{"formula": "Co₂Ti₃ (110) surface", "sg": "P4/mmm, No. 123", "case": "8.3 Å thick", "xc": "r2SCAN+rVV10", "remark": "doubtful", "electronic density of states near the Fermi level (within about 0.2 eV) [states/eV per atom]": 0.705, "spin polarisation near the Fermi level [%]": 17.45, "maximum atom-resolved spin moment [μB]": 1.345}